First-principles data

formula & symmetry & system & theory & remark & result \\
\hline
SbAsSe₃ & Pnma & - & DFT-r2SCAN & - & E_form -0.2 eV atom⁻¹ \\
(010)-oriented ZnInAsTe surface & Cc & - & HSE06, as a correction to r2SCAN+rVV10 & - & IP_HSE06 5.38 eV; EA (HSE06, most stable surface) 4.00 eV \\
Ta2Si & Fddd & (111) surface & DFT-r2SCAN & - & E_surf 2.9 J/m^2 \\
(202̄1)-oriented IrAl₃ surface & P6₃/mmc & - & DFT-r2SCAN & - & E_surf 1.4 J/m^2 \\
K₂HfSe₃ & C2/m & - & G0W0 with spin-orbit coupling & - & calculated bandgap energy 3.3 eV \\
NiSnF₄ & P1̄ & - & r2SCAN+U & - & largest atomic magnetic moment 1.75 Bohr magnetons; saturation magnetisation μ_0M_s 0.00 T; E(lowest non-FM order) − E(FM) -12 meV per magnetic atom \\
antiperovskite Sr₃PbO & Pm3̄m & - & RPBE & +4.97 eV on another face & RPBE adsorption energy of C relative to that of O 5.19 eV \\
(202̄1)-oriented Cs₂SnGe₃O₉ surface & P6₃/m & - & DFT-r2SCAN & may be polar & E_surf 1.2 J/m^2 \\